First-principles data

crystal, space group, method, E_form [eV per atom]
ordered Mg0.4Cd0.6Te, #160, GGA-PBEsol, -0.55
V5Pd7, #12, PET-MAD-S 1.6 (machine-learned potential), -0.21